Relaxed structures from a DFT study of one N2 molecule in amorphous MgSiO3

They can include metastable forms, forms that only their symmetry keeps from distorting, and reference structures, such as a clean host or a free molecule. Many lattices were held, and may come from another functional. Learned potentials proposed many of the starting structures, and made any amorphous part.

A cell of the film with one added N2 (22 Mg, 2 N, 66 O and 22 Si atoms), relaxed in r2SCAN+rVV10:
112
Lattice="10.9693 -0.3859 0.3161 -0.3975 10.651 0.1756 0.3223 0.1796 11.1944" pbc="T T T"
Mg 7.546 1.613 0.268
Si 8.067 5.079 0.36
O 1.796 10.078 0.466
Mg 5.091 6.943 0.674
Mg 0.771 8.459 0.654
O 0.981 1.893 0.861
O 9.302 5.986 0.881
O 1.36 6.623 0.89
O 9.305 0.837 0.98
O 3.849 8.474 1.083
Si 1.621 3.401 1.336
O 8.022 3.644 1.263
O 6.674 8.596 1.375
Mg 4.452 1.985 1.524
O 6.332 1.489 1.787
Mg 8.583 9.663 1.933
O 10.268 8.765 2.014
Mg 1.745 0.266 2.095
O 3.036 3.308 2.111
O 0.562 4.065 2.373
Mg 10.51 5.337 2.377
O 4.681 6.361 2.607
O 3.566 0.635 2.708
Si 7.766 3.762 2.913
Mg 3.111 7.796 2.88
O 1.438 8.951 2.917
O 6.289 4.378 3.138
Si 6.878 0.955 3.195
Si -0.124 8.61 3.172
Mg 6.164 8.598 3.254
O 7.32 10.239 3.345
O 0.488 1.272 3.53
O 8.876 4.685 3.559
O 7.824 2.27 3.675
Mg 3.306 4.697 3.688
O 10.381 6.718 3.702
Si 5.715 5.81 3.757
O 4.379 9.035 3.83
O 6.888 6.905 4.014
Mg 0.711 3.134 4.104
O 2.322 6.359 4.101
Si 3.911 10.553 4.115
O 5.669 0.79 4.265
O 9.909 9.189 4.401
Mg 8.7 6.413 4.638
Si 10.664 -0.045 4.877
O 2.482 3.391 4.912
O 4.831 5.38 5.03
O 2.98 10.514 5.441
Mg 8.455 2.122 5.547
Si 1.659 6.785 5.495
O 0.805 8.106 5.475
O 9.256 0.376 5.555
O 10.149 3.078 5.654
O 0.646 5.496 6.026
O 0.296 10.662 5.996
Si 2.241 0.173 6.333
O 4.735 2.692 6.289
O 8.803 7.736 6.274
Si 3.131 3.024 6.353
Si 10.234 4.321 6.64
O 8.877 5.251 6.564
O 2.636 6.814 6.834
O 2.381 1.673 6.868
Mg 8.382 9.522 6.891
O 7.252 2.292 7.004
Mg 4.476 5.674 6.963
Mg 0.095 8.763 7.103
O 3.009 4.234 7.398
Si 5.82 2.883 7.487
Si 8.835 6.671 7.482
O 1.822 9.743 7.732
N 10.698 1.387 7.937
Mg 1.571 5.349 7.875
O 4.99 7.433 7.928
N 9.631 1.072 7.97
O 6.785 9.542 7.958
O 5.703 4.37 8.132
O 10.433 3.867 8.214
Mg 3.185 8.227 8.184
O 10.23 6.702 8.292
O 7.513 6.916 8.372
Si 6.334 8.076 8.521
O 9.685 9.358 8.468
Mg 7.348 0.883 8.611
O 5.53 1.728 8.687
O 1.611 6.316 9.524
O 3.016 1.738 9.562
O 8.301 2.49 9.625
Si 9.59 3.423 9.573
Mg 1.849 10.644 9.597
O 3.462 9.329 9.75
Si 4.517 1.825 10.007
O 0.291 8.724 10.028
Si 10.086 9.392 10.016
Mg 5.471 4.798 10.105
O 9.126 4.889 10.098
Mg 10.646 6.442 10.224
O 6.26 8.252 10.173
O 11.232 0.178 10.296
O 7.409 0.142 10.44
O 10.743 2.789 10.528
O 4.057 6.093 10.737
O 5.069 3.067 10.898
Si 2.445 5.96 10.899
O 8.822 9.038 10.951
O 4.847 0.598 11.106
Si 7.188 9.275 11.057
O 2.075 4.39 11.155
O 6.877 5.724 11.3
Si 3.655 9.794 11.288
Si 10.964 1.422 11.383

A cell of the film with one added N2 (22 Mg, 2 N, 66 O and 22 Si atoms), relaxed in r2SCAN+rVV10:
112
Lattice="10.9693 -0.3859 0.3161 -0.3975 10.651 0.1756 0.3223 0.1796 11.1944" pbc="T T T"
Mg 7.595 1.542 0.275
O 1.793 10.11 0.546
O 9.354 5.824 0.661
Mg 5.114 6.946 0.685
Mg 0.749 8.53 0.685
O 1.296 6.679 0.838
O 1.01 1.935 0.921
O 9.343 0.825 1.048
O 3.874 8.499 1.148
O 7.997 3.569 1.2
Si 1.648 3.447 1.35
O 6.761 8.525 1.432
Mg 4.49 2.009 1.6
O 6.364 1.454 1.806
Mg 8.591 9.665 1.995
O 3.06 3.346 2.124
O 10.228 8.708 2.052
Mg 1.776 0.313 2.178
Mg 10.481 5.356 2.327
O 0.608 4.128 2.399
O 4.671 6.408 2.568
O 3.585 0.684 2.808
Si 7.756 3.742 2.848
Mg 3.12 7.853 2.936
O 1.418 8.99 2.983
O 6.264 4.355 3.078
Si 6.92 0.953 3.219
Si -0.14 8.614 3.219
Mg 6.157 8.582 3.286
O 8.845 4.729 3.443
O 7.328 10.216 3.402
O 0.475 1.274 3.557
O 7.881 2.266 3.652
Mg 3.214 4.702 3.696
Si 5.671 5.79 3.688
O 10.381 6.709 3.716
O 4.392 9.077 3.905
Si 4.349 -0.045 4.026
O 6.852 6.861 4.032
Mg 0.695 3.13 4.103
O 2.299 6.405 4.108
O 5.724 0.832 4.312
O 9.893 9.207 4.443
Mg 8.704 6.42 4.647
Si 10.675 -0.03 4.936
O 2.475 3.357 4.935
O 4.71 5.369 4.924
Si 1.676 6.793 5.534
Mg 8.414 2.135 5.614
O 10.142 3.094 5.638
N 7.197 4.081 5.626
O 0.746 8.059 5.551
O 3.051 10.604 5.551
O 9.306 0.424 5.67
O 0.357 10.639 5.994
N 6.72 4.966 6.108
O 0.768 5.438 6.091
O 8.787 7.734 6.334
Si 2.259 0.215 6.402
O 4.699 2.572 6.373
Si 3.117 3.009 6.386
Si 10.365 4.254 6.694
O 9.116 5.289 6.695
O 2.698 6.847 6.835
O 2.272 1.725 6.949
Mg 4.488 5.679 6.926
Mg 8.383 9.543 6.918
O 7.19 2.047 7.112
Mg 0.117 8.852 7.156
O 3.078 4.255 7.393
Si 5.77 2.695 7.599
Si 8.913 6.691 7.559
O 1.862 9.768 7.783
Mg 1.661 5.351 7.914
O 5.015 7.354 8.01
O 6.804 9.462 8.02
O 10.593 3.679 8.224
O 5.688 4.184 8.246
Mg 3.197 8.199 8.277
O 10.269 6.829 8.414
O 7.558 6.851 8.428
O 9.708 9.597 8.445
Si 6.37 7.992 8.585
Mg 7.303 0.71 8.691
O 5.488 1.575 8.806
O 8.606 2.043 9.512
Si 9.663 3.232 9.525
O 1.718 6.411 9.499
O 2.995 1.767 9.642
Mg 1.843 10.659 9.654
O 3.468 9.347 9.83
O 8.881 4.604 9.919
O 0.277 0.687 9.987
O 0.322 8.884 10.023
Si 10.091 9.543 9.996
Si 4.489 1.818 10.112
Mg 5.456 4.781 10.144
O 6.295 8.188 10.233
Mg 10.785 6.572 10.271
O 7.295 0.077 10.558
O 10.758 2.887 10.679
O 4.078 6.12 10.783
Si 2.47 6.012 10.913
O 8.843 9.089 10.916
O 5.085 3.066 10.96
Si 7.21 9.225 11.116
O 4.803 0.629 11.236
O 2.093 4.446 11.167
O 6.879 5.692 11.29
Si 8.377 5.132 11.404
Si 3.651 9.816 11.368
Si 10.986 1.475 11.451

A cell of the film with one added N2 (22 Mg, 2 N, 66 O and 22 Si atoms), relaxed in r2SCAN+rVV10:
112
Lattice="10.9693 -0.3859 0.3161 -0.3975 10.651 0.1756 0.3223 0.1796 11.1944" pbc="T T T"
Mg 7.684 1.552 0.279
Si 8.161 5.011 0.355
O 1.798 10.06 0.459
Mg 0.767 8.458 0.56
Mg 5.174 6.95 0.689
O 1.105 1.893 0.893
O 9.344 5.996 0.857
O 1.387 6.647 0.865
O 9.433 0.835 1.005
O 3.894 8.494 1.078
Si 1.704 3.429 1.327
O 8.099 3.593 1.276
O 6.722 8.524 1.384
Mg 4.504 2.008 1.522
O 6.387 1.51 1.763
O 10.301 8.726 1.94
Mg 8.649 9.677 2.009
Mg 1.78 0.284 2.099
O 3.121 3.372 2.099
O 0.607 4.088 2.326
Mg 10.565 5.366 2.342
O 4.779 6.464 2.625
O 3.584 0.683 2.71
Si 7.817 3.759 2.916
Mg 3.132 7.845 2.879
O 1.447 9.016 2.959
O 6.347 4.4 3.121
Si -0.114 8.64 3.122
Si 6.886 0.97 3.187
Mg 6.136 8.563 3.252
O 7.295 10.238 3.33
O 0.406 1.28 3.505
O 8.935 4.696 3.531
O 7.845 2.273 3.693
Mg 3.264 4.659 3.716
O 10.426 6.74 3.672
Si 5.741 5.802 3.772
O 4.37 9.087 3.866
Si 4.302 -0.04 3.96
Mg 0.561 3.139 4.037
O 2.36 6.384 4.074
O 6.899 6.897 4.118
O 5.674 0.841 4.256
O 9.819 9.23 4.255
Mg 8.756 6.44 4.6
Si 10.594 -0.053 4.846
O 2.327 3.342 4.83
O 4.809 5.298 4.991
O 3.342 -0.027 5.272
Si 1.661 6.798 5.457
O 0.795 8.103 5.462
O 9.24 0.402 5.611
Mg 8.369 2.104 5.606
O 10.05 3.084 5.65
O 0.66 5.497 5.942
O 0.246 10.555 5.903
O 4.43 2.435 6.244
Si 2.145 0.173 6.303
Si 2.877 2.966 6.303
O 8.941 7.885 6.28
O 9 5.395 6.448
Si 10.266 4.332 6.599
O 2.627 6.82 6.807
O 2.033 1.681 6.857
O 6.992 2.124 6.924
Mg 4.338 5.622 6.901
Mg 8.366 9.6 6.956
Mg 0.037 8.819 7.051
O 2.815 4.217 7.277
Si 5.528 2.671 7.397
Si 8.9 6.766 7.422
O 1.803 9.745 7.702
Mg 1.498 5.393 7.858
O 5.267 4.166 8
O 4.976 7.388 7.953
O 6.731 9.566 7.97
N 7.943 4.059 8.111
O 10.587 3.823 8.157
Mg 3.155 8.205 8.195
O 10.24 6.73 8.312
O 7.537 6.993 8.254
O 9.688 9.566 8.443
Si 6.311 8.081 8.513
Mg 7.252 0.818 8.661
O 5.437 1.617 8.704
N 7.236 4.54 8.825
O 8.662 2.159 9.532
Si 9.823 3.271 9.533
O 1.679 6.363 9.505
O 2.968 1.761 9.556
Mg 1.861 10.643 9.553
O 3.48 9.347 9.74
O 0.341 0.57 9.977
Si 4.459 1.829 10.032
O 0.279 8.744 9.951
Si 10.099 9.464 9.983
Mg 5.442 4.799 10.08
O 9.342 4.698 10.193
Mg 10.679 6.443 10.229
O 6.312 8.218 10.169
O 7.339 0.12 10.511
O 10.989 2.752 10.515
O 4.113 6.13 10.749
O 5.067 3.076 10.871
Si 2.5 5.989 10.888
O 8.843 9.089 10.92
O 4.799 0.63 11.143
O 2.158 4.417 11.143
Si 7.213 9.253 11.08
O 6.974 5.674 11.289
Si 3.66 9.8 11.289
Si 11.101 1.401 11.397

A cell of the film with one added N2 (22 Mg, 2 N, 66 O and 22 Si atoms), relaxed in r2SCAN+rVV10:
112
Lattice="10.7561 0.1257 0.0137 0.1298 10.3832 -0.0015 0.0149 -0.0078 11.4835" pbc="T T T"
Si 7.734 3.882 0.173
O 7.181 5.368 0.199
O 10.374 6.716 0.172
O 2.918 7.627 0.202
Si 9.609 8.111 0.241
O 1.262 2.57 0.287
N 1.211 0.069 0.475
Mg 4.236 9.141 0.538
O 3.777 3.579 0.555
O 8.063 8.005 0.585
Mg 5.137 5.106 0.7
O 8.337 0.364 0.939
Mg 10.327 4.938 0.888
N 2.299 10.093 0.907
O 9.024 3.474 0.993
O 4.737 0.671 1.084
O 6.469 3.139 1.051
Si 2.241 3.562 1.099
O 1.557 5.042 1.106
Mg 6.893 9.459 1.248
O 10.376 8.941 1.446
O 5.479 8.07 1.759
Mg 2.21 6.725 1.906
Si 9.616 10.282 1.974
O 4.183 5.811 2.444
O 10.512 1.02 2.479
Si 4.888 0.935 2.661
Mg 9.586 2.705 2.715
O 2.153 3.102 2.682
Si 6.676 3.147 2.699
O 9.796 4.824 2.971
Si 4.796 7.282 2.971
O 5.163 2.573 3.065
O 7.002 4.74 3.107
O 6.232 10.419 3.145
O 3.406 8.231 3.235
O 3.464 0.587 3.384
O 7.805 2.265 3.352
O 8.824 9.715 3.384
Mg 1.389 1.325 3.551
Mg 3.757 4.039 3.606
Si 8.457 5.425 3.615
O 8.411 7.043 3.623
O 1.368 6.352 3.661
Mg 0.893 4.371 4.009
Si 3.284 9.546 4.245
O 5.598 7.085 4.337
O 10.684 2.731 4.442
Si 8.866 8.419 4.395
Mg 7.419 0.625 4.456
O 1.767 9.945 4.574
O 10.395 8.224 4.898
Si 0.816 6.957 5.041
O 2.41 3.876 5.104
O 8.305 4.975 5.212
O 4.875 4.144 5.303
Mg 6.174 5.491 5.326
O 4.373 9.465 5.411
O 10.79 5.715 5.63
O 7.898 8.888 5.617
O 8.689 1.615 5.871
Si 10.193 2.275 5.929
Mg 5.917 8.358 5.864
O 6.322 0.978 6.082
Si 3.567 3.806 6.231
O 1.801 7.547 6.155
Si 9.503 5.069 6.376
Mg 1.028 9.541 6.358
O 0.499 1.153 6.538
Mg 4.529 0.512 6.783
O 6.438 6.703 6.789
O 3.606 2.319 6.93
O 9.979 3.615 6.854
Si 7.483 1.531 7.056
O 3.31 4.891 7.41
O 8.908 5.978 7.525
O 7.037 2.996 7.629
O 2.812 10.157 7.563
Mg 1.923 1.623 7.712
Mg 8.378 9.154 7.716
O 10.339 9.23 7.681
Mg 2.327 6.548 7.788
Si 7.406 6.429 8.034
O 5.643 9.682 8.095
O 8.056 0.621 8.233
O 0.684 7.078 8.82
O 6.802 5.22 8.903
O 7.641 7.716 8.94
O 3.456 7.866 9.014
Si 2.952 9.454 9.005
Si 6.597 3.632 9.052
Si 0.163 8.584 9.07
O 1.783 2.741 9.238
Mg 3.335 3.942 9.151
O 5.125 3.335 9.623
O 1.455 9.456 9.589
Si 5.647 10.027 9.669
O 2.618 5.615 9.866
O 10.24 1.644 10.034
O 3.953 10.291 9.999
O 6.297 0.943 10.207
Mg 8.419 1.067 10.245
O 7.701 3.15 10.195
Mg 0.718 5.819 10.229
Si 0.494 2.696 10.283
O 9.823 8.894 10.283
O 10.594 4.302 10.413
Si 3.525 6.848 10.383
O 4.988 6.325 10.701
Mg 6.822 7.161 10.789
O 5.873 8.922 10.834
Mg 5.041 2.108 11.243

A cell of the film with one added N2 (22 Mg, 2 N, 66 O and 22 Si atoms), relaxed in r2SCAN+rVV10:
112
Lattice="10.7561 0.1257 0.0137 0.1298 10.3832 -0.0015 0.0149 -0.0078 11.4835" pbc="T T T"
Si 7.724 3.843 0.111
O 7.139 5.321 0.12
O 10.353 6.67 0.09
Si 9.628 8.089 0.213
O 2.89 7.717 0.269
O 1.321 2.413 0.491
O 3.767 3.606 0.534
Mg 4.246 9.177 0.529
O 8.093 7.962 0.601
Mg 5.135 5.108 0.705
O 8.386 0.331 0.891
O 9.021 3.48 0.943
Mg 10.365 4.92 0.886
O 6.48 3.056 0.98
O 4.494 0.703 1.094
Si 2.276 3.52 1.195
O 1.553 4.98 1.245
Mg 6.951 9.424 1.261
O 10.46 8.925 1.373
O 5.485 8.087 1.749
Mg 2.192 6.731 1.93
Si 9.687 10.258 1.906
O 10.565 1.006 2.401
O 4.182 5.838 2.455
Si 4.827 0.964 2.641
Si 6.675 3.133 2.627
Mg 9.592 2.682 2.654
O 2.263 3.084 2.787
O 6.972 4.75 2.933
O 9.758 4.806 2.947
O 6.095 0.082 3.027
O 5.158 2.594 3.027
Si 4.793 7.311 2.962
O 3.405 8.261 3.231
O 7.808 2.287 3.328
O 8.847 9.709 3.311
O 3.461 0.594 3.455
Mg 1.406 1.292 3.496
Si 8.391 5.458 3.484
O 8.421 7.077 3.48
Mg 3.794 4.099 3.662
O 1.346 6.366 3.664
Mg 0.915 4.367 3.999
O 5.61 7.14 4.323
Si 8.869 8.412 4.328
Si 3.262 9.542 4.278
Mg 7.413 0.61 4.375
O 10.7 2.683 4.39
O 1.741 9.938 4.594
O 10.376 8.22 4.887
Si 0.775 6.937 5.045
O 8.134 5.095 5.091
O 2.445 4.093 5.181
O 4.928 4.146 5.322
Mg 6.125 5.579 5.354
O 10.673 5.693 5.547
O 4.32 9.443 5.464
O 7.908 8.848 5.561
O 8.679 1.426 5.808
Si 10.121 2.219 5.846
Mg 5.936 8.438 5.86
O 6.304 0.856 6.032
Si 9.333 5.087 6.229
O 1.754 7.498 6.18
Si 3.624 3.867 6.28
Mg 1.046 9.577 6.394
O 0.471 1.226 6.571
O 9.624 3.57 6.626
Mg 4.496 0.523 6.803
O 6.344 6.784 6.825
O 3.592 2.338 6.887
Si 7.466 1.408 7.014
O 8.824 5.994 7.428
O 3.485 4.92 7.519
O 6.983 2.863 7.588
N 1.094 3.858 7.607
O 2.778 10.193 7.633
Mg 1.924 1.687 7.738
Mg 8.461 9.078 7.741
O 10.401 9.328 7.739
Mg 2.427 6.625 7.823
Si 7.337 6.418 8.023
N 0.616 4.724 8.116
O 5.619 9.722 8.127
O 8.051 0.545 8.223
O 6.759 5.143 8.798
O 0.796 7.252 8.889
Si 6.605 3.553 9.003
O 7.638 7.661 8.972
O 3.444 7.948 9.1
Si 0.223 8.725 9.148
Si 2.94 9.543 9.104
Mg 3.394 3.983 9.312
O 1.995 2.539 9.475
O 5.158 3.283 9.639
Si 5.677 10.046 9.698
O 1.47 9.605 9.756
O 2.579 5.664 9.925
O 10.316 1.57 10.128
O 7.767 3.137 10.117
Mg 0.626 5.806 10.091
O 3.995 10.341 10.069
O 6.34 0.943 10.262
Mg 8.464 1.022 10.256
O 9.787 8.925 10.277
Si 3.472 6.907 10.449
Si 0.642 2.538 10.456
O 10.805 4.183 10.512
O 4.938 6.361 10.74
Mg 6.807 7.158 10.814
O 5.907 8.937 10.86
Mg 4.972 2.068 11.225

A cell of the film with one added N2 (22 Mg, 2 N, 66 O and 22 Si atoms), relaxed in r2SCAN+rVV10:
112
Lattice="10.7561 0.1257 0.0137 0.1298 10.3832 -0.0015 0.0149 -0.0078 11.4835" pbc="T T T"
Si 7.68 3.854 0.113
O 7.122 5.336 0.181
O 2.909 7.859 0.159
O 1.181 2.674 0.385
O 8.209 7.959 0.531
O 3.732 3.645 0.551
O 8.572 0.287 0.68
Mg 4.351 9.128 0.693
Mg 10.357 4.858 0.769
Mg 5.118 5.117 0.769
O 8.994 3.467 0.923
O 6.48 3.059 1.023
Mg 1.36 7.136 1.036
O 10.674 8.914 1.074
O 4.447 0.71 1.191
Si 2.224 3.666 1.158
O 1.529 5.146 1.161
Mg 7.113 9.422 1.285
O 5.711 7.936 1.687
Si 9.878 10.248 1.693
O 10.748 0.967 2.251
O 4.414 5.752 2.547
Mg 9.703 2.619 2.589
Si 4.926 0.99 2.697
Si 6.806 3.1 2.658
O 2.193 3.169 2.728
O 9.941 4.73 2.928
Si 4.966 7.264 2.945
O 6.202 0.072 2.97
O 7.17 4.669 3.036
O 8.985 9.615 2.981
O 5.284 2.601 3.105
O 3.736 8.444 3.139
N 1.575 6.884 3.161
O 7.929 2.169 3.276
O 8.588 6.991 3.328
Mg 1.496 1.289 3.506
Si 8.595 5.385 3.546
O 3.627 0.718 3.638
Mg 3.877 4.072 3.654
N 2.209 6.469 3.977
Si 8.942 8.397 4.083
Mg 0.875 4.164 4.19
O 5.752 7.15 4.331
Si 3.433 9.583 4.292
Mg 7.53 0.521 4.388
O 10.703 2.534 4.373
O 1.876 9.913 4.526
O 10.44 8.279 4.702
O 2.509 3.862 5.138
O 8.355 5.144 5.16
O 7.918 8.962 5.171
Mg 6.298 5.585 5.349
O 4.956 4.26 5.388
O 0.115 5.575 5.384
O 4.377 9.392 5.56
Mg 6.095 8.465 5.799
Si 10.241 2.302 5.937
Si 0.179 7.153 5.878
O 6.421 0.706 6.041
O 8.763 1.569 5.975
Si 3.653 3.852 6.286
O 1.64 7.642 6.299
Mg 1.267 9.741 6.374
Si 9.455 5.251 6.456
O 0.63 1.276 6.566
O 10.152 3.749 6.66
Mg 4.6 0.526 6.845
O 6.546 6.834 6.822
O 3.725 2.355 6.948
O 9.644 6.971 6.866
Si 7.532 1.255 7.091
O 3.292 4.91 7.476
O 10.562 9.379 7.625
Mg 2.029 1.761 7.749
O 6.904 2.627 7.709
O 8.419 5.109 7.716
O 2.862 10.266 7.684
Mg 2.529 6.681 7.768
Mg 8.646 8.739 8.028
Si 7.215 6.138 8.115
O 5.599 9.767 8.236
O 8.085 0.293 8.253
O 6.184 5.03 8.715
O 0.857 7.211 8.789
Si 6.419 3.447 9.009
Si 0.364 8.725 9.01
O 7.67 7.304 9.125
O 3.528 7.964 9.056
Si 3.051 9.573 9.13
O 1.844 2.781 9.336
Mg 3.366 4.037 9.281
O 4.989 3.076 9.649
O 1.548 9.554 9.751
Si 5.708 10.096 9.791
Mg 0.606 5.714 9.859
O 2.575 5.713 9.943
O 10.31 1.584 10.05
O 9.795 8.846 10.014
O 7.655 3.214 10.102
Mg 8.458 1.054 10.197
O 4.022 10.382 10.162
Si 0.522 2.667 10.319
O 10.55 4.251 10.336
O 6.386 0.971 10.369
Si 3.51 6.947 10.417
O 4.928 6.371 10.8
Mg 6.77 7.148 10.934
O 5.962 8.965 10.921
Mg 4.904 2.043 11.301
O 10.523 6.708 11.452
Si 9.681 8.095 11.473

A cell of the film with one added N2 (22 Mg, 2 N, 66 O and 22 Si atoms), relaxed in r2SCAN+rVV10:
112
Lattice="10.7561 0.1257 0.0137 0.1298 10.3832 -0.0015 0.0149 -0.0078 11.4835" pbc="T T T"
Si 7.658 3.881 0.12
O 7.082 5.357 0.134
O 10.534 6.701 0.231
O 2.778 7.754 0.235
Si 9.65 8.065 0.216
O 1.206 2.507 0.389
O 3.684 3.609 0.387
Mg 4.24 9.145 0.5
O 8.127 7.874 0.607
Mg 5.06 5.111 0.686
O 8.399 0.274 0.809
Mg 10.333 4.84 0.854
O 4.488 0.719 1.039
O 6.415 3.115 1.001
O 8.94 3.472 0.956
Si 2.236 3.517 1.14
O 1.498 4.96 1.3
Mg 6.967 9.357 1.263
O 10.513 8.919 1.355
Mg 1.523 6.936 1.63
O 5.469 8.019 1.655
Si 9.691 10.257 1.853
O 10.57 0.988 2.379
O 4.335 5.695 2.476
Si 4.832 0.95 2.592
Si 6.69 3.113 2.646
Mg 9.606 2.658 2.655
O 2.309 3.011 2.697
O 9.815 4.773 2.92
Si 4.82 7.224 2.893
O 6.222 10.435 2.975
O 5.176 2.566 3.051
O 7.048 4.688 3.092
O 8.811 9.665 3.197
O 7.82 2.201 3.263
O 3.496 8.218 3.252
O 3.465 0.571 3.39
Mg 1.439 1.275 3.488
Mg 3.82 4.067 3.644
Si 8.496 5.38 3.596
O 1.226 6.515 3.573
O 8.485 7 3.609
Mg 0.942 4.433 3.881
O 5.779 7.089 4.183
Si 3.326 9.526 4.238
Si 8.837 8.446 4.295
Mg 7.381 0.591 4.39
O 10.741 2.701 4.363
O 1.796 9.889 4.559
O 10.328 8.335 4.896
Si 0.709 7.025 5.002
O 2.412 4.038 5.078
O 8.33 4.913 5.191
Mg 6.251 5.453 5.246
O 4.871 4.17 5.423
O 7.853 9.034 5.448
O 4.441 9.488 5.385
O 10.723 5.754 5.549
N 3.82 6.613 5.569
Mg 5.998 8.355 5.701
O 8.7 1.657 5.806
Si 10.232 2.261 5.85
O 6.321 1.028 6.037
O 1.602 7.573 6.203
Si 3.498 3.797 6.264
Mg 0.932 9.533 6.308
Si 9.524 5.028 6.354
O 0.5 1.124 6.496
N 4.154 7.035 6.547
O 6.711 6.748 6.621
Mg 4.541 0.501 6.772
O 3.528 2.254 6.805
O 10.087 3.595 6.791
Si 7.491 1.599 6.989
O 3.113 4.753 7.532
O 7.046 3.07 7.554
O 8.956 5.813 7.611
O 2.82 10.138 7.578
Mg 1.907 1.601 7.705
Mg 8.245 9.223 7.729
O 10.229 9.283 7.672
Mg 2.227 6.528 7.803
Si 7.465 6.41 7.99
O 5.72 9.699 8.103
O 8.037 0.713 8.2
O 6.661 5.274 8.812
O 0.599 7.113 8.765
O 7.658 7.684 8.923
Si 6.542 3.67 8.975
Si 10.856 8.751 9.046
Si 2.884 9.457 9.03
O 3.328 7.86 9.065
O 1.79 2.614 9.326
Mg 3.245 3.954 9.341
O 5.083 3.324 9.545
O 1.374 9.506 9.589
Si 5.651 10.039 9.674
O 2.452 5.643 9.972
O 3.949 10.234 10.013
O 10.213 1.56 10.123
O 7.664 3.202 10.117
Mg 0.517 5.768 10.052
O 6.259 0.977 10.215
Mg 8.362 1.097 10.227
O 9.775 8.818 10.26
Si 0.495 2.587 10.355
O 10.593 4.212 10.426
Si 3.367 6.888 10.45
O 4.846 6.383 10.738
Mg 6.759 7.149 10.773
O 5.946 8.954 10.841
Mg 4.953 2.11 11.186

A cell of the film with one added N2 (22 Mg, 2 N, 66 O and 22 Si atoms), relaxed in r2SCAN+rVV10:
112
Lattice="11.0697 0.0498 -0.2402 0.0498 10.888 -0.0206 -0.242 -0.0206 10.9613" pbc="T T T"
O 7.004 1.653 0.048
Mg 6.018 3.379 -0.01
O 5.1 10.652 0.149
O 4.464 4.777 0.291
Si 9.053 9.848 0.39
O 9.861 0.318 0.532
Si 3.247 3.759 0.488
O 1.946 10.876 0.532
Mg 8.78 2.042 0.757
Si 7.351 5.602 0.908
O 4.042 2.48 1.115
Mg 3.643 0.583 1.209
Mg 10.042 4.837 1.273
O 8.752 6.29 1.268
O 7.294 4.072 1.484
O 2.093 4.224 1.535
O 6.212 6.647 1.51
Mg 10.108 7.675 1.694
Mg 0.479 10.855 1.746
O 8.734 9.145 1.787
O 0.322 6.129 1.947
Mg 6.946 8.448 2.277
O 0.584 8.939 2.429
Si 1.662 5.454 2.538
O 8.291 1.425 2.58
O 2.883 6.499 2.619
Mg 2.725 8.421 2.637
O 3.46 10.287 2.665
O 10.026 3.707 2.849
O 6.245 10.433 2.802
Mg 4.838 6.345 2.944
O 4.9 8.303 2.902
Mg 4.321 2.858 3.205
Mg 7.944 3.429 3.334
Si 7.004 0.898 3.362
Si 4.806 9.827 3.422
O 6.033 2.133 3.533
O 2.72 1.909 3.582
O 0.681 0.141 3.813
O 4.833 4.58 3.886
O 7.961 8.071 3.936
O 1.246 4.785 3.963
Si 0.631 9.372 4.004
Si 10.971 3.951 4.135
O 8.078 5.243 4.147
Si 1.62 1.363 4.551
Si 7.631 6.681 4.626
O 1.994 8.675 4.575
O 5.996 6.631 4.726
O 10.535 8.842 4.705
O 7.466 0.33 4.88
O 0.523 2.491 4.974
O 4.678 10.057 4.988
Mg 8.716 9.553 5.118
O 8.489 2.745 5.226
Si 5.287 5.231 5.298
O 10.419 4.666 5.486
Si 8.324 1.344 5.943
O 3.931 5.941 5.864
O 2.066 0.68 5.973
Mg 0.76 7.636 6.03
Mg 3.011 9.702 6.008
Mg 8.471 4.513 6.072
O 9.594 0.379 6.203
O 8.256 6.759 6.197
O 6.248 4.527 6.364
Mg 5.764 10.376 6.53
O 7.331 9.191 6.575
O 4.793 1.367 6.919
O 1.512 6.132 6.931
Mg 0.75 4.223 6.989
O 1.326 9.245 7.046
Mg 0.327 0.491 7.125
Si 3.008 5.554 7.122
O 2.806 3.968 7.247
O 7.39 1.505 7.28
Si 7.524 7.774 7.266
Mg 2.985 1.964 7.422
O 4.323 9.036 7.441
O 6.143 7.009 7.687
O 0.975 2.294 7.837
Si 5.932 1.749 7.995
O 8.465 4.5 8.121
Mg 6.512 4.822 8.337
Si 4.745 7.688 8.255
O 3.799 6.334 8.358
O 8.387 7.902 8.601
Si 1.067 9.026 8.624
O -0.078 7.865 8.681
O 5.814 0.326 8.893
O 5.747 3.066 8.892
O -0.065 4.192 8.974
O 0.343 10.487 9.029
O 2.706 0.725 9.163
Si 0.93 2.952 9.329
Si 9.491 4.563 9.346
Si 9.728 7.612 9.402
Mg 3.966 9.943 9.449
O 2.316 8.902 9.553
O 4.982 8.148 9.768
O 9.74 6.088 9.885
Si 1.345 0.453 10.019
O 2.292 3.521 9.993
O 0.424 1.804 10.324
O 6.609 5.424 10.295
Si 6.203 0.225 10.5
N 1.508 6.339 10.514
O 7.437 9.994 10.53
O 9.3 3.664 10.683
O 9.784 8.615 10.684
Mg 4.871 6.495 10.754
N 2.498 6.757 10.803
